DFT results

[GGA-PBEsol] rhombohedral Li₂MgZnN₂ [R3m]: elastic Debye temperature = 743.3 K
[r2SCAN meta-GGA] orthorhombic CdMg₃O₄ [Cmmm]: elastic Debye temperature = 675.4 K